First-principles data

Q: What does finite-field PBEsol give for those unreacted O-H bonds that were held in place (4 per cell) around the step O-H* + SiMe3(NMe2) → O-SiMe3* + HNMe2 on α-cristobalite SiO₂(101) slab bearing 4.9 single silanols (≡Si-OH) per square nanometer of surface (1.6 nm² surface cell) (remark: not checked against measurements; each bond is taken as a local mode)?
A: The summed IR stretch intensity (before the step, E ⊥ surface) is 24 km/mol.